Simulation summary

* Hg4SSe2Te (space group I-42m), neutral Se vacancy, 32-atom cell: HSE06 theoretical largest energy gap near the Fermi level 1.044 eV, theoretical gap between the highest occupied and lowest unoccupied levels 1.044 eV
* YSc₅InN₇ (space group R3m, No. 160), scandium-site manganese (site 2 of 5), substituted fraction x = 1/15: DD-PBE0 (remark: doubtful) theoretical largest energy gap near the Fermi level 0.676 eV